PBEsol on r2SCAN geometries gives In impurity in Al2Pt (Fm-3m) (chemical-potential range limited by precipitation of the pure elements or by vacancies forming spontaneously, without other compounds as competing phases) (remark: the same calculation in r2SCAN missed its lab check) an equilibrium Ea for Al-vacancy-assisted diffusion from the ground-state site, Pt-rich of 1.96 eV and an activation energy for Al-vacancy-mediated diffusion at equilibrium under Al-rich conditions, referenced to the most stable site of 3.70 eV.